Computed values

Br-covered GaAs(110) at a coverage of 11.8 Br atoms/nm², starting from the clean surface, 1.35 nm² surface cell
functional: rev-vdW-DF2//r2SCAN+rVV10
remark: a rebuilt layer, which a real surface needn't reach; r2SCAN+rVV10 missed its lab check on level shifts
change in the vacuum level from the unmodified surface, with potentials aligned deep in the slab: 0.75 eV

GaN(0001) at 3 F per 4 top-layer Ga, in which 2.9 N atoms per nm² have each been replaced by 3 F, 1.05 nm² surface cell
functional: HSE06//r2SCAN+rVV10
remark: a rebuilt layer, which a real surface needn't reach; the polar slab has an unscreened field
change in the vacuum level from the unmodified surface, with potentials aligned deep in the slab: 0.30 eV

β-Si3N4(10-10) with 4.5 NH2 and 4.5 NH per nm², after adsorbing 6.0 HCl per nm², 1.32 nm² cell
functional: r2SCAN+rVV10
change in the vacuum level from the unmodified surface, with potentials aligned deep in the slab: 1.15 eV

(0001) surface of hexagonal La2O3, initially bare, after adsorbing 3.3 HCl per square nanometre, 1.20 nm² surface cell
functional: r2SCAN+rVV10
remark: a rebuilt layer, which a real surface needn't reach
change in the vacuum level from the unmodified surface, with potentials aligned deep in the slab: 0.75 eV

Ge(111)–Cl (one Cl per surface Ge) after uptake of 21.7 O per nm², 1.25 nm² surface cell
functional: RPBE//r2SCAN+rVV10
remark: a rebuilt layer, which a real surface needn't reach; r2SCAN+rVV10 missed its lab check on level shifts
change in the vacuum level from the unmodified surface, with potentials aligned deep in the slab: -0.35 eV

F-substituted m-WO3(001), initially bare, with 2.8 O per nm² removed and 2 F added for each, 1.08 nm² surface cell
functional: rev-vdW-DF2//r2SCAN+rVV10
change in the vacuum level from the unmodified surface, with potentials aligned deep in the slab: 0.86 eV

a rearranged form of amorphous Al2O3 with OH, after adsorbing 0.9 HCl per nm², 1.11 nm² cell
functional: HSE06//r2SCAN+rVV10
remark: a rebuilt layer, which a real surface needn't reach; one patch of a glass that a learned potential made
change in the vacuum level from the unmodified surface, with potentials aligned deep in the slab: 0.18 eV

fluorinated anatase TiO2(001) (4.7 nm⁻² terminal F) after O→F exchange of 2.3 O nm⁻², 2 F per O, 1.28 nm² surface cell
functional: r2SCAN+rVV10
remark: a rebuilt layer, which a real surface needn't reach
change in the vacuum level from the unmodified surface, with potentials aligned deep in the slab: 0.08 eV

bare 2×2-reconstructed Si(111) containing adatoms and rest atoms, following bromine adsorption to 7.8 × 10¹⁴ cm⁻², 1.53 nm² surface cell
functional: RPBE//r2SCAN+rVV10
remark: a rebuilt layer, which a real surface needn't reach; r2SCAN+rVV10 missed its lab check on level shifts
change in the vacuum level from the unmodified surface, with potentials aligned deep in the slab: 0.53 eV

AlN(0001) with 75% of the surface Al atoms terminated by OH and 25% by H2O, after adsorption of 6.0 HF/nm², 1.00 nm² surface cell
functional: rev-vdW-DF2//r2SCAN+rVV10
remark: a rebuilt layer, which a real surface needn't reach; the polar slab has an unscreened field; the starting surface has a lower form
change in the vacuum level from the unmodified surface, with potentials aligned deep in the slab: 1.24 eV

diamond(100)-(2×1), with one H on each dimer atom, after adsorbing 7.9 O per nm², 1.01 nm² surface cell
functional: r2SCAN+rVV10
remark: this method missed its lab check on level shifts
change in the vacuum level from the unmodified surface, with potentials aligned deep in the slab: 0.97 eV

4H-SiC(0001):H (one H per top Si atom) following adsorption of 6.1 HCl per square nanometre, 0.98 nm² surface cell
functional: RPBE//r2SCAN+rVV10
remark: a rebuilt layer, which a real surface needn't reach; on the hexagonally stacked one of this polytype's two terraces; r2SCAN+rVV10 missed its lab check on level shifts
change in the vacuum level from the unmodified surface, with potentials aligned deep in the slab: 0.50 eV

initially bare wurtzite ZnO(10-10), after adsorbing 4.5 H per nm², 1.34 nm² cell
functional: r2SCAN+rVV10
change in the vacuum level from the unmodified surface, with potentials aligned deep in the slab: 0.33 eV

HF/α-MoO3(010) adsorption system (10.8 molecules nm⁻², initially clean surface), 1.29 nm² surface cell
functional: HSE06//r2SCAN+rVV10
remark: a rebuilt layer, which a real surface needn't reach; the slab may be too thin
change in the vacuum level from the unmodified surface, with potentials aligned deep in the slab: -0.68 eV

clean (111) surface of Cu2O following HCl adsorption to a coverage of 7.3 molecules/nm², 1.24 nm² surface cell
functional: HSE06//r2SCAN+rVV10
remark: a rebuilt layer, which a real surface needn't reach
change in the vacuum level from the unmodified surface, with potentials aligned deep in the slab: 0.41 eV

Si0.5Ge0.5(100)-(2×1), with one H on each dimer atom, after adsorbing 2.4 HCl per nm², 1.23 nm² surface cell
functional: r2SCAN+rVV10
remark: a rebuilt layer, which a real surface needn't reach; one random arrangement of the alloy; this method missed its lab check on level shifts
change in the vacuum level from the unmodified surface, with potentials aligned deep in the slab: 0.32 eV